First-principles data

Q: What does PET-OMat-S (machine-learned potential) give for WZrC2 [No. 174]?
A: The shear modulus (Hill average) is 93.06 GPa, the Young's modulus (Hill average) is 247.6 GPa, the elastic constant C11 is 319.1 GPa, the elastic constant C12 is 214.2 GPa, the elastic constant C13 is 145.6 GPa and the elastic constant C33 is 566.7 GPa.

Q: What does PET-MAD-S 1.6 (machine-learned potential) give for beta-LiAl ((110) plane strained biaxially by +2.25%)?
A: The volume is 17 Å³/atom.

Q: What does DFT-PBEsol give for In3AlSb3As [No. 25]?
A: The volume is 31 Å³/atom.

Task: estimate the HSE03+SOC result for GaInF4 [C2/c].
Answer: mean electron mass 0.53 m_e

Task: estimate the DFT-HSE06 result for MgLa2 [No. 63] ((001) plane strained biaxially by +1%).
Answer: volume 35 Å³/atom

Q: What does PET-OMAD-S (machine-learned potential) give for CuPd2In [No. 225]?
A: The volume is 15 Å³/atom.

Task: estimate the DFT-PBEsol result for D03 Fe3Si (-0.8% uniaxial strain parallel to [001]).
Answer: net moment 1.2 μB/atom
Measurements on unstrained Fe3Si (DO3, Fm-3m) find a saturation moment per atom of 1.2 μB (extrapolated to 0 K).

Q: What does DFT (LDA) give for Ru2PdAl3 [No. 65]?
A: The energy of formation is -0.8 eV/atom.

Q: What does PET-OMat-S (machine-learned potential) give for Hf5Si [No. 155] (in the Ti5Si lattice) (remark: without LO-TO splitting)?
A: The top optical phonon is 427 cm-1.

Task: estimate the DFT (LDA) result for La4Ga2Al4SnGe [No. 44].
Answer: volume 23 Å³/atom

Q: What does DFT-HSE06 give for TiNiP [No. 194]?
A: The bulk modulus is 190 GPa.

Task: estimate the DFT-r2SCAN result for Cs2AuI [No. 225].
Answer: volume 45 Å³/atom

Q: What does DFT-PBEsol give for Sc2HfCdC [P4/mmm]?
A: The density of states within about 0.2 eV of the Fermi level is 0.717 states/eV per atom, the shear modulus (Hill average) is 86.67 GPa, the Young's modulus (Hill average) is 208.7 GPa, the elastic constant C11 is 223.1 GPa, the elastic constant C12 is 54.00 GPa and the elastic constant C13 is 57.25 GPa.

Task: estimate the MACE-MPA-0 (machine-learned potential) result for B2 IrAl [No. 221] ((110) plane strained biaxially by +0.75%).
Answer: volume 14 Å³/atom

Q: What does PET-MAD-S 1.6 (machine-learned potential) give for Na2ThAu2Se4 [No. 12] (remark: without LO-TO splitting)?
A: The top optical phonon is 192 cm-1.

Task: estimate the SCAN+rVV10 result for NOIF4 [No. 108] (pressure: 3 GPa).
Answer: volume 14 Å³/atom

Q: What does DFT-PBEsol give for ScGaAl2N4 [Cmmm] (+1% biaxial strain in the (100) plane)?
A: The calculated smallest direct gap is 2.205 eV.

Task: estimate the r2SCANh result for Hg3S2Se [C2/c] (on the lattice of Pb3S2Se).
Answer: calculated band gap 0.9 eV

Q: What does PET-OMAD-S (machine-learned potential) give for CaIn2As2 [No. 166]?
A: The bulk modulus is 49 GPa.

Task: estimate the PET-OMat-S (machine-learned potential) result for V3CN2 [No. 71].
Answer: bulk modulus 294 GPa

Q: What does PET-OMat-S (machine-learned potential) give for SnGePb [No. 156]?
A: The bulk modulus is 34 GPa.

Task: estimate the rVV10 result for Hf3ZrS5Te3 [P3m1].
Answer: bulk modulus 33 GPa

Q: What does WC give for Mn2PdGe [No. 123] (remark: doubtful: the result may owe much to the strain of another method's geometry)?
A: The density of states within about 0.2 eV of the Fermi level is 1.014 states/eV per atom, the mean Fermi velocity is 2.207 10⁵ m/s, the spin polarisation near the Fermi level is -53.30 % and the largest spin moment on one atom is 3.272 μB.

Task: estimate the DFT-r2SCAN result for Ti4PtAg [P4/mmm].
Answer: density of states within about 0.2 eV of the Fermi level 0.541 states/eV per atom